DFT results

La3ScO6(21-34) [R-3, #148] by r2SCAN+rVV10 -> γ_surf 1.11 J m⁻²
Na5Tm4Si4O16F [I-4, #82] by HSE (remark: 4f levels left out) -> theoretical Eg 6.84 eV